ωB97M-V//ωB97X-D3(BJ) predicts that the gas-phase ion-pair formation e⁻ + WCl5(NMe3) → WCl4(NMe3)⁺ + Cl⁻ + e⁻ (remark: not checked against measurements) has a minimum energy thermochemically required for the reaction at 0 K of 6.35 eV.

ωB97M-V//ωB97X-D3(BJ) predicts that the gas-phase dissociative electron attachment e⁻ + Ta(CH2SiMe3)Cl4 → TaCl4⁻ + CH2SiMe3 (remark: not checked against measurements; a ground state's spin is unsure) has a minimum energy thermochemically required for the reaction at 0 K of 0.63 eV.